DFT results

Formula; Symmetry; Case; Functional; Remark; Result
HfWTe8; P422; (110) surface plane, film thickness 18.7 Å; GGA-PBE; -; surface energy per unit area 0.1 J/m²
AuCu3; P-6m2; neutral Au-on-Cu antisite (next to 12 Cu), 36-atom cell, Au-rich; GGA-PBEsol; -; formation energy -0.2 eV
antifluorite dipotassium hexachloroplatinate; -; (110) surface plane, film thickness 10.3 Å; PBE0@PBE; -; calculated E_gap 4.0 eV
Hf2ZrTa3N6; P3m1; niobium on the tantalum site (Nb_Ta) (site 3 of 3), 16.7% Nb-doped; r²SCAN; -; mean density of states in a window of roughly ±0.4 eV centred on EF 0.292 states/eV per atom
CuO; P42/mmc; neutral O vacancy, 32-atom cell, O-rich; GGA-PBEsol; -; formation energy 2.2 eV
CoIrCl6; -; atomically thin sheet; HSE; -; electron affinity χ 5.0 eV
ordered PdTe0.25Se0.25S1.5; P1; -; GGA-PBEsol; -; "theoretical density 5.775 g/cm³; average nearest-neighbor distance ⟨dNN⟩ 2.244 Å; cell parameter a 5.568 Å; b-axis lattice constant 5.678 Å; lattice parameter c 7.504 Å; mean Se–neighbor distance (3 nearest neighbors) 2.373 Å"
W4S3O5; Cm; atomically thin sheet, 2 monolayers; PBE+D3(BJ); -; directionally averaged hole effective mass (harmonic mean) 0.760 m_0
ordered In0.5Ga0.5P0.5As0.5; Pmm2; -; GGA-PBE; -; "cell parameter a 4.111 Å; b-axis lattice constant 4.138 Å; lattice parameter c 5.880 Å"
SnCuO2; P4mm; atomically thin sheet, 2 monolayers; PBE+D3(BJ); -; electron work function 5.1 eV
Mg3Sc; -; (111)-cut slab, ~8 Å thick, outermost Mg replaced by Pt; GGA-PBE; -; electron work function 3.7 eV
CaPd2P2; I4/mmm; -; GGA-PBEsol; -; mean density of states in a window of roughly ±0.4 eV centred on EF 0.369 states/eV per atom
Cs2TiCl4Br2; Imm2; (110) surface, 18.0 Å film; SevenNet-0+D3(BJ) (machine-learned potential); -; surface energy per unit area 0.1 J/m²
Ca2ZnCoSi4O12; C2; -; PET-OMat-S (machine-learned potential); -; bulk modulus 97 GPa
palladium monosilicide; P4/nmm; (110) surface plane, film thickness 9.6 Å; DFT-LDA; -; electron work function 5.1 eV
zinc aluminate spinel; -; neutral oxygen self-interstitial (O_i), vs. pure elements, 28 atoms/cell; MACE-MPA-0 (machine-learned potential); -; formation energy 2.8 eV
SnPtS2Se2; C2/m; atomically thin sheet, 2 monolayers; DFT-LDA; -; electron affinity χ 5.2 eV
Nb8As5P2Se; P1; dopants close together; GGA-PBEsol; doubtful: it includes the strain energy of another functional's geometry; E_int of the pair (< 0 for attraction) 0.057 eV
W2Ag; Fmmm; -; GGA-PBE; -; "cell parameter a 3.198 Å; b-axis lattice constant 4.426 Å; lattice parameter c 14.09 Å; theoretical density 15.83 g/cm³; average nearest-neighbor distance ⟨dNN⟩ 2.725 Å; closest atom–atom distance 2.722 Å"
VTiCN; R3m; -; GGA-PBEsol; -; "cell parameter a 2.945 Å; lattice parameter c 14.50 Å"
GaAl2AsSb2; Imm2; -; PET-MAD-S 1.6 (machine-learned potential); -; ΔHf -0.3 eV per atom
ordered Sn0.25Si0.75; Fmm2; (010) surface plane, 9.6 Å slab, dangling bonds saturated with H; GGA-PBE; -; electron affinity χ 3.8 eV
Sc2In3GaN6; P4mm; yttrium on the scandium site (Y_Sc) (site 1 of 2), substitution level 1/8; BLYP; doubtful: it includes the strain energy of another functional's geometry; substitution energy 0.2 eV
Sn3GeAsS2Cl; Pm; -; rev-vdW-DF2; -; volume 25 Å3/atom